First-principles data

rocksalt cesium bromide in Fm-3m, #225
functional: HSE06@PBE
calculated VBM–CBM gap: 5.6 eV
experiment: CsBr (Pm-3m): band gap 7.3 eV